Calculated properties

We ran r2SCAN+rVV10//rev-vdW-DF2 on the dissociation of adsorbed MoO2Cl2 into adsorbed MoO2Cl and Cl on B-precovered Mo(321) (16.2 B atoms per nm²) (lateral cell area: 1.11 nm²) (remark: the same calculation in rev-vdW-DF2 missed its lab check on clean surfaces' barriers; it may split as it lands; the barrier may be far too high, as the path may not begin at the reactant's lowest pose; the search may have missed a lower arrangement of the layer) and found that its activation energy (Ea) relative to the adsorbed reactant state is 0.76 eV. We ran DFT-HSE06 on Zr on La's site next to a vacancy of La in hexagonal La2O3 (P-3m1) (in its lowest form at each charge) (remark: an unsure charge correction; not checked against measurements) and found that its Ω_rel for q = -3 with EF at the valence-band maximum is 6.9 Å3 and its relaxation volume for q = -3, EF at the CBM is 4.4 Å3. We ran LAK on r2SCAN geometries on a Ga atom (bonded to 4 O; 3.13 Å from the defect) at interstitial H (charge -1; as H on metal; nearest metals Ga at 1.8 Å, Zn at 1.8 Å, Zn at 2.8 Å, In at 2.9 Å and Ga at 3.1 Å) in amorphous In-Ga-Zn oxide (In:Ga:Zn = 1:3:2) (remark: such values missed their lab check; a learned potential made the glass; usually not the lowest form at this charge) and found that its ⁷¹Ga quadrupolar coupling constant C_Q is -17.5 MHz. We ran optB88-vdW//rev-vdW-DF2 on the reaction Cu(hfac)(cod)* → Cu(cod)* + hfac* on Al-terminated θ-CuAl2(001) precovered with 13.7 H per nm² (1.83 nm² cell, cod: 1,5-cyclooctadiene, hfac: hexafluoroacetylacetonate) (remark: the same calculation in rev-vdW-DF2 missed its lab check on clean surfaces' barriers; the surface itself rearranges; the layer rearranges into a higher form than its reference, and a lower one may exist; an adsorbed state may be short-lived; it may split as it lands; the barrier may be too high, as the path starts above the reactants' lowest state; the saddle has no imaginary mode on a rigid slab; may include a further rebuilding of the surface) and found that its activation energy (Ea) relative to the adsorbed reactant state is 0.61 eV. We ran DFT-r2SCAN on an O atom (bonded to 1 In and 2 Zn; 2.69 Å from the defect) at interstitial H (charge -1; as H on metal; nearest metals In at 1.8 Å, In at 2.0 Å, Zn at 2.4 Å, Zn at 2.7 Å and In at 3.2 Å) in amorphous In-Ga-Zn-O (In:Ga:Zn = 2:1:2) (remark: not checked against measurements; a learned potential made the glass; usually not the lowest form at this charge; without the cell's charged background, about 0.2 eV higher per unit of positive charge; with the core hole its sign may differ) and found that its initial-state O 1s binding energy relative to the average for oxygen in the defect-free film is -0.79 eV and its initial-state ΔBE(O 1s) vs. the same atom without the defect is -0.01 eV. When nickel segregated at the Rh(111)∥N-terminated wz-AlN(000-1) coincidence interface (one impurity atom per 0.75 nm², near-coincidence match of 4:3 surface cells, in-plane rotation 30°, misfit accommodated by straining AlN -0.1% and -0.1%) is calculated with DFT-r2SCAN (remark: not checked against measurements; an idealized interface, with no sites tried inside the AlN), the ΔE_seg (free surface) for a solute moving from a bulk Rh substitutional site onto the Rh fracture surface, negative if bound is -0.23 eV. We ran r2SCAN+rVV10 on the band of the symmetric Ge-O stretch of OH bonded to Ge (one mode per cell) at the reacting site before the step Ge-O-H* + HfCl4 → Ge-O-HfCl3* + HCl (earlier: GeCl4 binds at O-H and loses Cl as HCl, then H2O replaces the grafted group's Cl with OH, releasing HCl (three times)) on (101) surface of α-cristobalite SiO2 with 4.9 Q³ silanols/nm² (A_cell = 1.6 nm²) (remark: not checked against measurements; less sure, as it couples to atoms that were held) and found that its infrared intensity per cell for polarization perpendicular to the surface is 4.7 km/mol. When As on N's site next to Ca on Ga's site in wurtzite GaN (P63mc) (charge 0, spin 1/2, about C3v symmetry, nucleus: Ga with 4 N at 1.92 to 2.02 Å, 5.06 Å from the atom with the most spin, mean of 3 alike) is calculated with DD-PBE0 on HSE06 geometries, the ⁶⁹Ga quadrupolar coupling constant CQ is 16.0 MHz and the atomic spin population (Voronoi partitioning) is 0.001 electrons.